Computed values

crystal  system  method  remark  binding energy (positive if bound) relative to a free N atom (charge 0 before and after) [eV]  binding energy (positive if bound) relative to a free N atom (Fermi level at the CBM of amorphous HfO2) [eV]
O vacancy with added N near the amorphous HfO2/amorphous SiO2 interface  at a depth of 1.2 Å in amorphous HfO2 from interface 1  r2SCAN meta-GGA  one site in one model; not checked against measurements  6.06  9.29